Simulation summary

compound, space group, system, theory, remark, result
hexagonal La2O3, P-3m1, "Y on La's site next to interstitial O, charge +2, at a 4-fold site of O, C1 symmetry", PBEsol at r2SCAN's lattice, the structure may be metastable in r2SCAN, "d(O–O), 2nd shortest at the defect 1.464 Å; shortest O–O bond length at the defect 1.462 Å"
sapphire (aluminum oxide), -, "(O(i)–Ga(Al)) defect complex, charge +1, C1 symmetry", RPBE at r2SCAN's lattice, -, O-O bond distance at the defect site 1.369 Å
OH-terminated α-cristobalite SiO2(101) bearing 4.9 single Si–OH groups per square nanometer, -, "O atom (in C3H9O4Si; bonded to O and Si; accepting an H bond from O) of the adsorbed product of the step O-SiHMe(OEt)* + O3 → O-SiMe(OEt)(OOOH)* (earlier: SiHMe(OEt)2 binds at O-H and loses OEt as EtOH), coverage 0.61 per nm²", r2SCAN+rVV10, the product may have lower forms, bond length d(O-O) 1.48 Å; d(O–Si) 1.68 Å; d(H···A) of the H-bond accepted from O 1.76 Å; height z (z = 0 at the top heavy atom of the adsorbate-free surface) 1.4 Å